Within r2SCAN+rVV10 on rescaled r2SCAN geometries, a B interstitial (B_i) in Al3Nb (I4/mmm) (lowest-energy site, B coordinated by 4 Al and 2 Nb, B from B2H6 with H2 as by-product) (remark: not checked against measurements) is found to have a solution energy E_sol excluding zero-point energy of 1.71 eV and a dissolution energy with r2SCAN zero-point correction of 1.40 eV.

atomic F adsorbed on Al/Ru-terminated RuAl(110) was studied in detailed balance with unit sticking on optB88-vdW//rev-vdW-DF2 (remark: the same calculation in rev-vdW-DF2 missed its lab check on binding energies), where its desorption rate constant at 200 °C, log10(k/s⁻¹) equals -36.2, its desorption rate constant at 300 °C, log10(k/s⁻¹) equals -27.4 and its desorption rate constant at 400 °C, log10(k/s⁻¹) equals -21.2.

An O atom (bonded to 2 Ga and 1 Zn at 1.82 to 1.94 Å) in a-In–Ga–Zn–O with cation ratio In:Ga:Zn = 1:4:1 (melt-quench model no. 7, without defects) was studied in r2SCAN with semicore states (remark: such values missed their lab check; a learned potential made the glass), where its NQCC C_Q for ¹⁷O equals 5.66 MHz.

the vapor-phase conversion of Ti(CH3)3Br and Al(CH3)3 into Ti(CH3)4 and Al(CH3)2Br by exchange of ligands was studied in ωB97M-V//ωB97X-D3(BJ) (remark: not checked against measurements), where its ΔH of reaction at 298 K equals 29.4 kJ/mol, its Gibbs free energy change for the reaction at 100 °C and 1 bar equals 29.7 kJ/mol, its Gibbs free energy change for the reaction at 200 °C and 1 bar equals 29.7 kJ/mol, its Gibbs free energy change for the reaction at 300 °C and 1 bar equals 29.5 kJ/mol and its Gibbs free energy change for the reaction at 400 °C and 1 bar equals 29.4 kJ/mol.

Within DD-r2SCAN, Cd on Ga's site next to Mg on Ga's site in zinc-blende GaP (F-43m) (in its lowest form at each charge) (remark: not checked against measurements) is found to have a lowest eigenvalue of the elastic dipole tensor in charge state 0 (positive for lattice expansion) of -0.6 eV, a P_2 (q = 0), elastic dipole tensor eigenvalue with P_1 ≤ P_2 ≤ P_3 (positive for expansion) of 12.7 eV and an elastic dipole tensor, max. principal value (q = 0, > 0 for expansion) of 14.8 eV.

an intermediate of the gas-phase protolysis Pt(OH)F5 + H2O → Pt(OH)2F4 + HF (triplet, whose only reacting bonds are the old Pt-F and the new H-F) was studied in ωB97X-D3(BJ), where its entropy minus the summed entropies of the isolated reactants, all at 1 bar and 298 K equals -112.9 J/(mol K), its total Hirshfeld charge of the reactant 1 fragment equals -0.18 e and its spin density summed over the first reactant's atoms equals 1.00.

an additional Ar atom in a-Ti37Al27C36 (ensemble average over cells, no zero-point contribution) was studied in PBEsol on rescaled r2SCAN geometries (remark: not checked against measurements; a site's energy may be too low, if the glass itself settled; a saddle's energy may be too low, if the glass itself settled; a most stable site has a host atom moved to another place, and a lower one may have been missed; an unconverged hop may be higher; leaves out a cell with no converged saddle; for H in metallic glasses such barriers are mostly above the measured ones; a learned potential made the glass), where its diffusion activation energy equals 2.91 eV.

Within PBE0-D3(BJ)/SMD//B3LYP-D4, Si-N bond breaking by acid hydrolysis (H3O⁺ in water, Si3N4 cluster model SiF3-N(SiH3)2) (associative pathway, 2 additional explicit waters, etchant concentration 1 mol/L) (remark: this method missed its lab check) is found to have a G(TS4) − G(separated reactants) for Si-N cleavage at 25 °C of 44.0 kJ/mol and a relative free energy of the product complex (PC) at 25 °C, with the sum of the isolated reactants set to zero of -10.2 kJ/mol.

Within r2SCAN+rVV10, the reaction Al(CH3)2* → AlCH3* + CH3* (decomposition of an adsorbed fragment; the group's CH3 moves to a surface Si atom that is three or more bonds from its site, and its Al atom bonds to a surface Si atom that is two bonds from its site) at the two atoms of one dimer (Si-Al(CH3)2 and Si-CH3) on otherwise adsorbate-free Si(001)-(2×1) (2.36 nm² surface cell) (remark: this method missed its lab check on barriers; a state with two lone dangling bonds may have a lower, spin-polarized form; the reference surface relaxed to a lower form) is found to have an activation energy of 0.20 eV and a reverse barrier of 1.29 eV.

Within rev-vdW-DF2, a layer of N adatoms on Pt(111) (10.6 nitrogen atoms per square nanometer) (remark: this method missed its lab check on pure metals; metastable, as a structure with two adatoms bonded lies lower) is found to have an average N adsorption energy referenced to gaseous NH3 less 3/2 H2, negative if exothermic of 1.91 eV.

Within DD-r2SCAN, B on Ga's site next to a vacancy of As in zinc-blende GaAs (F-43m) (net spin 0 μB at charge +3 and 1 μB at charge +2) (remark: one charge is never the lowest (negative U); such barriers missed their lab check, and real ones can be far lower) is found to have a classical hole capture barrier at charge +2 from the configuration coordinate diagram of 0.01 eV.

Within optB88-vdW//rev-vdW-DF2, the splitting of surface-bound Si2Cl6 into adsorbed SiCl2SiCl3 and one chlorine adatom on the silicon-terminated (10-12) face of NbSi2 precovered with 5.2 bromine atoms per square nanometer (surface cell area 1.53 nm²) (remark: the same calculation in rev-vdW-DF2 missed its lab check on clean surfaces' barriers; the surface itself rearranges; DFT didn't follow the whole path) is found to have a barrier height from the adsorbed reactant to the transition state of 0.97 eV.

Within r2SCAN+rVV10, layered hexagonal (held flat) GaN with Be on 8.33% of the cation sites and Ge on 8.33% of the cation sites (stress-free, one quasi-random Ga40Be4Ge4N48 cell) (remark: not checked against measurements) is found to have an energy relative to the wurtzite phase of 453.4 meV per formula unit.

Within DD-r2SCAN + one-dimensional multiphonon theory with HSE06 coupling, a Ni interstitial (Ni_i) in alpha-Al2O3 (R-3c) (net magnetization 1 μB (q = +1), 0 μB (q = 0)) (remark: one vibration describes it poorly; the carrier changes its orbital on the way; from an extrapolated curve; near or past the s-wave limit, so it only shows fast capture; such values missed their lab check badly, and real capture can be far faster) is found to have an electron trapping cross-section at 300 K, direct multiphonon mechanism, trap charge +1 before capture of 3.7e-12 cm².

Within DFT-r2SCAN, an O atom (neighbours Ga at 1.87 Å (which has 4 O), In at 2.08 Å (5 O), In at 2.19 Å (6 O); 3.76 Å from the defect) at an O vacancy (charge 0; the missing O was bonded to 2 In, 1 Ga and 1 Zn; nearest metals Zn at 1.5 Å, Ga at 1.6 Å, In at 2.7 Å, In at 2.7 Å and Zn at 3.2 Å) in amorphous In-Ga-Zn oxide (In:Ga:Zn = 2:1:2) (remark: not checked against measurements; a learned potential made the glass; with the core hole its sign may differ) is found to have an initial-state oxygen 1s core-electron binding energy minus its mean value in the film without defects of 0.07 eV and an O 1s binding energy shift in the initial-state approximation, relative to the same atom without the defect of -0.41 eV.

Solute Ca atoms in TaC (Fm-3m) (chemical-potential range limited by precipitation of the pure elements or by vacancies forming spontaneously, without other compounds as competing phases) was studied in DFT-r2SCAN (remark: this method missed its lab check; this route is in doubt), where its activation energy for Ta-vacancy-mediated diffusion at equilibrium under Ta-rich conditions, referenced to the most stable site equals 8.16 eV and its activation energy for Ta-vacancy-mediated diffusion at equilibrium under C-rich conditions, referenced to the most stable site equals 7.53 eV.

A surface Al atom (bonded to 3 N, and to C of the adsorbate; 1.7 Å below the adsorbate-free surface's top heavy atom; one of 2 alike) beside intact adsorbed AlMe3 on AlN (0001) face with adsorbed fluorine (F/top-layer Al atomic ratio = 0.75) (surface coverage 1.00 nm⁻²) was studied in PBEsol ΔSCF on r2SCAN+rVV10 geometries (remark: its lab check passed, but had no case like this; the slab has an unscreened polarization field; the slab's own field lowers the top's lines by roughly 0.55 eV against the substrate's; its calibration, in a metal, may not carry over; a bond of the surface opens), where its BE(Al 2p3/2) relative to E_vac of the surface prior to adsorption (single-line experimental calibration) equals 79.74 eV.

the reaction SiH4* + F* → SiH3* + HF* on Si-terminated IrSi(011) (axes b < a < c) precovered with 5.1 F per nm² (surface cell area 1.57 nm²) was studied in harmonic transition-state theory on rev-vdW-DF2 (remark: this method missed its lab check on clean surfaces' barriers; an adsorbed state may be short-lived; it may split as it lands; the surface itself rearranges; the layer rearranges into a higher form than its reference, and a lower one may exist; the barrier may be too high, as the path starts above the reactants' lowest state; DFT didn't follow the whole path), where its log10 of the forward rate constant in s⁻¹ at 200 °C, per site at unit coverages equals 2.1, its log10 of the forward rate constant in s⁻¹ at 300 °C, per site at unit coverages equals 3.8 and its log10 of the forward rate constant in s⁻¹ at 400 °C, per site at unit coverages equals 5.0.

the bond-breaking step Al(C2H5)3I* → Al(C2H5)2I* + C2H5* on the Al/Cu-terminated (101) slab of θ-CuAl2 was studied in harmonic transition-state theory on rev-vdW-DF2 (remark: this method missed its lab check on barriers; the surface itself rearranges; the barrier may be too low, as DFT didn't follow the whole path), where its log10 k_fwd (s⁻¹) at 200 °C equals 6.6, its log10 k_fwd (s⁻¹) at 300 °C equals 7.5 and its log10 k_fwd (s⁻¹) at 400 °C equals 8.2.

Within HSE06 on r2SCAN geometries, a Zn atom (bonded to 4 O; 2.92 Å from the defect) at an O vacancy holding one H (charge -1; as H on metal; the missing O was bonded to 4 Zn; nearest metals Zn at 1.7 Å, Zn at 1.7 Å, Zn at 1.9 Å, Zn at 2.3 Å and Zn at 3.2 Å) in amorphous InZnO_x (In/Zn = 1/2) (remark: such values missed their lab check; a learned potential made the glass; it may ionize in a larger cell; metals trap two of the electrons, and in HSE06 such forms are almost never as stable as charge +1) is found to have an electric quadrupole interaction constant C_Q(⁶⁷Zn) of 30.1 MHz.

The F knock-on in AlF3 (α-AlF3, 2 Al neighbours, 176-atom supercell at 0 K, PKA direction ≈3° from [0001], 54° from the closest bond direction, impact parameter 0.8 Å with the F atom 4.1 Å ahead, single trajectory at E_PKA = 15.7 eV) was studied in DFT-r2SCAN (remark: not checked against measurements), where its stored energy E_stored of the displacement damage after structural relaxation equals 5.45 eV.

one gallium atom on an unsupported 1T-HfSe2 monolayer with two selenium vacancies, one on each side, at the closest possible distance was studied in rev-vdW-DF2 on r2SCAN+rVV10 geometries (remark: not checked against measurements; may not be converged; the empty opening is metastable; assumes that the spin changes freely; leaving the opening costs more), where its cross-layer diffusion barrier starting at the landing site equals 0.24 eV.

Within HSE06 on r2SCAN geometries, a Ga atom (with a share of the trapped electrons; neighbours O at 1.84 and 1.84 Å; H at 1.79 Å; nearest metal Ga at 2.31 Å; 1.44 Å from the defect) at an O vacancy holding one H (charge -1; as H on metal; the missing O was bonded to 2 Ga and 1 Zn; nearest metals Ga at 1.4 Å, Ga at 2.0 Å, Zn at 2.0 Å, Ga at 3.3 Å and Ga at 3.5 Å) in amorphous Ga-Zn oxide (Ga:Zn = 1:1) (remark: such values missed their lab check; a learned potential made the glass; metals trap two of the electrons; includes a lasting rearrangement of the glass; the sign means little, as η is near 1) is found to have a ⁷¹Ga QCC (C_Q) of 34.5 MHz and an electric field gradient asymmetry parameter of 0.97.

Within HSE06-D3(BJ)//r2SCAN+rVV10, the ligand transfer F* + SiHCl(CH3)2 → H* + SiFCl(CH3)2, which hands H to a top Li atom (originally bonded to 5 F) on (100)-oriented LiF surface (1.18 nm² surface cell) (remark: r2SCAN+rVV10 missed its lab check on barriers; a lower path may exist; a surface atom is also pulled from its site; the product has a lower form; the saddle may be that of another motion) is found to have an overall barrier including desorption (largest rise from any state to a later one) of 3.68 eV.

Within optB86b-vdW on r2SCAN geometries, Al diffusion by exchange with a vacancy in RuSi (Pm-3m) (Si-site substitutional–vacancy pair, vacancy also on the Si site) (remark: not checked against measurements; activation energies built on it missed their lab check) is found to have a migration barrier in all three dimensions of 2.35 eV and a highest transition-state energy among the impurity hops, referenced to the ground-state impurity–vacancy complex of 2.35 eV.

Within binary-encounter-Bethe (BEB) theory on G0W0 levels//ωB97X-D3(BJ), gaseous Sb(SMe)3 (name: tris(methanethiolato)antimony) (remark: not checked against measurements) is found to have a Maxwellian electron-impact ionization rate coefficient at T_e = 2 eV of 1.4e-15 m³/s, a Maxwellian electron-impact ionization rate coefficient at T_e = 3 eV of 9.5e-15 m³/s, a Maxwellian electron-impact ionization rate coefficient at T_e = 5 eV of 5.1e-14 m³/s and a Maxwellian electron-impact ionization rate coefficient at T_e = 10 eV of 2.3e-13 m³/s.

A defect pair of C on the O site and Al on the Hf site (C_O–Al_Hf) in ordered Hf0.5Zr0.5O2 (Pc) (polar orthorhombic phase, Hf and Zr in alternate (001) planes, charge 0, spin 1/2, on the O site with 2 Hf and 1 Zr at a mean 2.11 Å, about C1 symmetry, nucleus: O with 2 Zr at 2.03 to 2.15 Å and 1 Hf at 2.07 Å, 2.74 Å from the atom with the most spin) was studied in r2SCAN on HSE06 geometries (remark: in a test radical the isotropic part was over 25% off the all-electron value), where its isotropic ¹⁷O hyperfine constant A_iso equals -12.7 MHz and its anisotropic ¹⁷O hyperfine coupling constant b (A∥ = a + 2b) equals -4.84 MHz.

Within rev-vdW-DF2, the reaction Ru(CH3C(CH)CHC(CH2)CH3)* → Ru* + CH3C(CH)CHC(CH2)CH3* on Ru(10-15) precovered with 13.3 O per nm² (surface cell area 1.35 nm²) (remark: this method missed its lab check on clean surfaces' barriers; the layer rearranges into a higher form than its reference, and a lower one may exist; the search may have missed a lower arrangement of the layer) is found to have a barrier height from the adsorbed reactant to the transition state of 4.97 eV and an activation barrier for the back reaction starting from separately adsorbed products of 4.47 eV.

A free-standing 1.69 nm diameter [100] nanowire of RhSi (P213) (82 atoms per repeat, as Rh41Si41, 300 K, current along the wire) was studied in DFT-r2SCAN (remark: not checked against measurements; partly reconstructed from the ideal cut), where its ballistic Landauer conductance equals 2.74 G₀, its conductance per unit cross-section in the ballistic limit equals 0.0945 ×10¹⁵ S/m², its ballistic conductance per unit area relative to bulk equals 0.988 and its σ/σ_bulk (same constant τ) equals 0.370.

A defect pair of N on the O site and F on the O site (N_O–F_O) in m-ZrO2 (charge -1, spin 1/2, on the O site with 4 Zr at a mean 2.21 Å and the O site with 3 Zr at a mean 2.09 Å, about C1 symmetry, nucleus: O with 4 Zr at 2.14 to 2.27 Å, 3.87 Å from the atom with the most spin) was studied in DD-PBE0 on HSE06 geometries, where its isotropic ¹⁷O hyperfine constant A_iso equals -0.75 MHz, its anisotropic ¹⁷O hyperfine coupling constant b (A∥ = a + 2b) equals -3.38 MHz, its ¹⁷O C_Q equals -0.69 MHz and its Voronoi atomic spin population ρ equals 0.036 electrons.

Within HSE06 on r2SCAN geometries, Sn interstitial in a-ZrO2 (E_F = (E_VBM + E_CBM)/2) (remark: not checked against measurements; a learned potential made the glass; this method may prefer other sites) is found to have a ground-state charge state of 4 e.

the Ta-O hydrolysis step in acidic wet etching of Ta2O5 (modeled by the TaO(OH)2-OTaO(OH)2 cluster) with aqueous H3O⁺ (explicit solvation by 6 extra waters, 1 molar etchant, hydrolytic mechanism) was studied in LC-ωPBE-D3(BJ)/SMD//B3LYP-D4 (remark: this method missed its lab check; the change with temperature is unreliable; the metal has fewer neighbors than in many solids, so may react far more easily than its film; the metal may hold too few waters; ωB97M-V's barriers on metals are below measured ones; forms with a further bridge, which can be much lower, were left out), where its per-bond log10 TST rate (rate in s⁻¹) for 1 M etchant at T = 80 °C equals 3.0 and its per-bond log10 TST rate (rate in s⁻¹) for 1 M etchant at T = 160 °C equals 4.9.